According to r2SCAN+U, Al2VO4 (Imma) has a bulk modulus of 216 GPa.

According to r2SCAN+rVV10, monoclinic LiTlBa2Mg4W2O8(PO4)4 (C2) has a bulk modulus of 83 GPa.

At the DFT (r2SCAN) level, orthorhombic VW (Imma) shows a bulk modulus of 254 GPa.

At the r2SCAN+U level, monoclinic AlTiO3 (Cc) shows a bulk modulus of 214 GPa.

At the DFT (r2SCAN) level, monoclinic CsRh3O6 (Cm) shows a bulk modulus of 60 GPa.

According to DFT (r2SCAN), LiInO2 (I41/amd) has a bulk modulus of 108 GPa.

According to r2SCAN+U, triclinic MnAl4Cr3O12 (P-1) has a bulk modulus of 239 GPa.

According to DFT (r2SCAN), tetragonal ScAg3 (I4/mmm) has a bulk modulus of 99 GPa.